At the r²SCAN level, diffusion of interstitial Bi in tungsten mononitride [No. 221] shows a q_Bader(Bi) at the transition state of 0.74 e, a magnetic moment of Bi at the transition state of 0 μ_B, a V_rel (saddle point) of 21.9 Å3, a nearest bismuth-nitrogen distance at the transition state of 2.21 Å and a nearest bismuth-tungsten distance at the transition state of 2.68 Å.
According to r²SCAN, a Bi-on-Si substitution in tungsten silicide [No. 139] has a QTAIM atomic charge q(Bi) of 0.01 e, a μ(Bi) of 0 μ_B, an Ω_rel of 13.5 Å3, a shortest bismuth-tungsten distance of 2.67 Å and a shortest bismuth-silicon distance of 2.73 Å.
According to r²SCAN, an Bi atom inserted into amorphous Ru72B28 (relaxed from the largest voids, mean over sites) (remark: a learned potential made the glass) has a Bader charge of Bi at its equilibrium site of 0.50 e, a V_Bader(Bi) at the energy minimum of 18.2 Å3, a Bi magnetic moment at the energy minimum of 0 μ_B and a distance from Bi to its nearest neighbor at rest of 2.62 Å.